Calculated properties

Task: estimate the r2SCAN result for a Mg-on-Sc substitution in hexagonal ScIr3B2 (#191) (25% Mg) (remark: doubtful: the cells may differ in a second way, such as a distortion that only some of them made, so their differences needn't come from the stated change).
Answer: lattice parameter a 5.521 angstrom, c-axis lattice parameter 2.904 angstrom, avg. dopant–NN distance (20 neighbors) 3.113 angstrom and relative variation of the volume per atom -0.733 %

Q: What does r2SCAN give for monoclinic ordered Cd0.8Mg0.2S0.2Te0.4Se0.4 (#12)?
A: The lattice parameter a is 12.84 angstrom, the unit cell dimension b is 5.779 angstrom, the c-axis lattice parameter is 9.154 angstrom, the crystal density is 6.301 g/cc, the average nearest-neighbor distance ⟨dNN⟩ is 2.771 angstrom and the average distance between Mg and its 6 nearest neighbours is 2.854 angstrom.

Q: What does r2SCAN give for a Hf-on-Ti substitution in orthorhombic TiRhAs (#62) (1 in 8)?
A: The lattice parameter a is 6.391 angstrom, the unit cell dimension b is 3.824 angstrom, the c-axis lattice parameter is 7.417 angstrom, the avg. dopant–NN distance (15 neighbors) is 2.993 angstrom and the relative variation of the volume per atom is 1.105 %.

Task: estimate the r2SCAN result for triclinic Sr3Ag3Zn7Ga (#1) (close pair).
Answer: lattice parameter a 8.516 angstrom, unit cell dimension b 8.633 angstrom, c-axis lattice parameter 8.976 angstrom and minimum distance between the two gallium atoms 2.624 angstrom

Experimentally, TiS2 (P-3m1) has a = 3.4, c = 5.69 Å (CdI2 type).
Q: What does r2SCAN+rVV10 give for 1T-titanium(IV) sulfide?
A: The lattice parameter a is 3.410 angstrom and the c-axis lattice parameter is 5.740 angstrom.

Q: What does r2SCAN give for a Ta-on-vanadium substitution (site 1 of 2) in orthorhombic V3Ru (#63) (8.33% Ta)?
A: The lattice parameter a is 6.013 angstrom, the unit cell dimension b is 8.452 angstrom, the c-axis lattice parameter is 4.239 angstrom, the avg. dopant–NN distance (14 neighbors) is 2.784 angstrom and the relative variation of the volume per atom is 2.361 %.

Q: What does PBEsol give for a Zr-on-K substitution in monoclinic potassium niobium oxide (#6) (1 in 6)?
A: The lattice parameter a is 4.008 angstrom, the unit cell dimension b is 3.985 angstrom, the c-axis lattice parameter is 3.991 angstrom, the avg. dopant–NN distance (12 neighbors) is 2.642 angstrom and the relative variation of the volume per atom is -0.540 %.

Q: What does r2SCAN give for monoclinic SrP3 (#12)?
A: The lattice parameter a is 11.54 angstrom, the unit cell dimension b is 7.448 angstrom and the c-axis lattice parameter is 8.611 angstrom.